Calculated properties

Formula & Space group & Functional & Bulk modulus under hydrostatic pressure [GPa] \\
\hline
orthorhombic ZrSnO$_{4}$ & Cmmm & r²SCAN, under hydrostatic pressure & 206 \\
cubic iron orthogermanate & Fd$\bar{3}$m & r²SCAN+U, under hydrostatic pressure & 187 \\
tetragonal CdIn$_{2}$GeN$_{4}$ & I$\bar{4}$2m & r²SCAN, under hydrostatic pressure & 150 \\
RuTeSe & P213 & r²SCAN+rVV10, under hydrostatic pressure & 137 \\